Computed values

ordered Hf₀.₅Zr₀.₅O₂ (Pc), W(Hf)–Y(Zr) complex, polar orthorhombic phase, Hf and Zr in alternate (001) planes, charge -1, spin 1, about C1 symmetry, nucleus: O with 1 W at 2.10 Å, 2 Zr at 2.15 to 2.30 Å and 1 Hf at 2.22 Å, 2.1 Å from the atom with the most spin / r2SCAN on HSE06 geometries (remark: the sign means little, as η is near 1) / quadrupole coupling eQVzz/h of ¹⁷O: -1.41 MHz
monoclinic zirconium(IV) oxide (P2₁/c), point defect Mo(Zr), charge +1, spin 1/2, about C1 symmetry, nucleus: Zr with 7 O at 2.05 to 2.27 Å, 3.43 Å from the atom with the most spin / PBEsol on HSE06 geometries (remark: not checked against measurements) / quadrupole coupling eQVzz/h of ⁹¹Zr: -26.3 MHz
densified amorphous SiO2, one NO molecule, at one cell's bottleneck, in a ring of 10 Si and 10 O atoms, centred 2.04 Å from the nearest atom of the undisturbed glass, closest contact N to O 2.23 Å, at the transition state / r2SCAN+rVV10 (remark: the glass is a bond-switching model; the search can miss sites where the gas takes an electron or reacts) / Bader charge of the molecule: -0.09 e / share of the free molecule's spin that stays on it: 0.97 / bond length in the molecule: 1.171 Å / largest displacement of an atom of the glass: 0.41 Å / strain energy of the glass: 0.61 eV
CH₃CH₂OH on acac-precovered Ru(0001) (2.5 acac/nm²), 1.59 nm² cell, acac: acetylacetonate / optB88-vdW//rev-vdW-DF2 (remark: the same calculation in rev-vdW-DF2 missed its lab check on clean surfaces; the clean surface's cell may differ in width) / change in adsorption energy from the clean surface (positive if weaker): -0.16 eV
Si₀.₅Ge₀.₅(100) with all dimers as OH–Si–Ge–H, alternating in orientation along the row, surface Ge atom (bonded to H, Si and Ge, and to Mo of the adsorbate; 1.4 Å below the adsorbate-free surface's top heavy atom) beside reacted MoF6 (split into F5Mo (on Ge) and F (on Si)), coverage 0.82 per nm² / r2SCAN+rVV10 (remark: one random arrangement of the alloy; other products may be lower) / bond length Ge-H: 1.54 Å / bond length Ge-Si: 2.40 Å / bond length Ge-Ge: 2.44 Å / bond length Ge-Mo (to the adsorbate): 2.69 Å
zinc-blende ZnSe (F-43m), Rh on Zn's site / r2SCAN / distance from the Rh atom to its nearest neighbour, Se (charge +2): 2.41 Å / displacement of the Rh atom from the lattice site (charge +2): 0.00 Å / distance from the Rh atom to its nearest neighbour, Se (charge +1): 2.44 Å / displacement of the Rh atom from the lattice site (charge +1): 0.04 Å / distance from the Rh atom to its nearest neighbour, Se (charge 0): 2.51 Å / displacement of the Rh atom from the lattice site (charge 0): 0.04 Å
amorphous In-Ga-O with In:Ga = 1:1, O atom (bonded to 1 In and 2 Ga; 2.75 Å from the defect) at interstitial H (charge +1; as a hydroxyl; nearest metals Ga at 2.5 Å, In at 2.6 Å, Ga at 2.6 Å, Ga at 2.7 Å and In at 2.8 Å) / r2SCAN (remark: not checked against measurements; a learned potential made the glass; includes a lasting rearrangement of the glass; without the cell's charged background, about 0.2 eV higher per unit of positive charge; with the core hole its sign may differ) / initial-state O 1s binding-energy shift (relative to its element's mean in the defect-free film): 0.15 eV / initial-state O 1s binding-energy shift (relative to the same atom without the defect): 0.21 eV
P-4m2 Si₃Ge with 2.5×10²⁰ N atoms/cm³ occupying 2.08% of the Ge positions, ordered alloy, periodic array of neutral dopants, at the undoped r2SCAN lattice, site symmetry m, no spin-orbit coupling / r2SCAN (remark: not checked against measurements; another form is close in energy, and other methods may prefer it) / energy of the conduction valley at 0.33 of the way from Γ to Z relative to the band edge (undoped host): 0.189 eV / change on doping in the energy of the conduction valley at 0.33 of the way from Γ to Z relative to the band edge: 0.044 eV
Al diffusion along the Σ3(112)[11̄0] symmetric tilt GB in bcc Mo / RPBE (remark: the same calculation in r2SCAN missed its lab check) / segregation energy from its most stable site in bulk Mo (negative if bound): -0.02 eV
RuSi (ruthenium monosilicide) (Pm3̄m), point defect Vac(Si)× / RPBE on r2SCAN geometries (remark: not checked against measurements) / formation energy (against bulk Si): 0.47 eV
amorphous indium gallium zinc oxide with an atomic ratio of In:Ga:Zn = 2:3:1, In atom (neighbours O at 2.04, 2.09, 2.17, 2.21 and 2.27 Å; nearest metal Ga at 3.09 Å), defect-free, quenched sample 6 / r2SCAN ΔSCF (remark: not checked against measurements; a learned potential made the glass) / core-level In 3d binding-energy shift (relative to its element's mean in the defect-free film): 0.00 eV
β-Si₃N₄(0001) with NH₂ and NH coverages of 6.0 and 6.0 nm⁻², band of the antisymmetric N-H stretch of weakly hydrogen-bonded NH2 bonded to Si (3 modes per cell) at the reacting site before the step N-H* + Si(nPr)(OMe)3 → N-Si(nPr)(OMe)2* + MeOH, 1.5 nm² cell / rev-vdW-DF2 (remark: not checked against measurements) / infrared intensity (per cell, field normal to the surface): 11 km/mol